Formula & Symmetry & Case & Theory & Remark & Result & lab value \\
\hline
Ta3Sb & Pm-3m & - & LDA & doubtful & near-Fermi-level density of states (DOS, window half-width ≈ 0.2 eV) 0.313 states/eV per atom; Fermi velocity averaged over the Fermi surface 3.951 10⁵ m/s & - \\
MgY2HfO6 & R3 & - & r2SCAN+rVV10 & doubtful & directional harmonic mean hole mass ⟨1/mh*⟩⁻¹ 1.480 m₀ & - \\
Cd6Se4TeS & Cm & - & Stillinger-Weber (force field) & - & K0 52 GPa & - \\
VSeBr & P21/m & at a pressure of 4 GPa & r2SCAN+D3(BJ) & - & largest on-site spin moment 1.932 μ_B & - \\
Co4PtNi & P6/mmm & at a pressure of 6 GPa & PBEsol+DMFT & - & largest screened d-shell local moment in the paramagnetic phase 1.100 μ_B; maximum short-time (τ = 0) d-shell moment 1.714 μ_B; quasiparticle mass enhancement 1/Z 2.723 & - \\
hexagonal WN & P-6m2 & - & r²SCAN & - & a-axis lattice constant 2.850 Å; c lattice constant 2.894 Å; mass per unit volume 16.13 g/cc; average nearest-neighbor distance ⟨dNN⟩ 2.191 Å; minimum first-shell distance around W 2.191 Å; maximum first-shell W–neighbour separation r_max 2.191 Å & a = 2.9 Å (hP2), density = 15940 kg/m³, or 15.94 g/cm³ (hexagonal) \\
Co2AlGe2 & P-3m1 & - & PET-OMat-S (machine-learned potential) & - & cell volume per atom 14 Å^3/atom & - \\
Sc2AlN3 & Cmcm & - & r²SCAN & - & E_form -1.8 eV/atom & - \\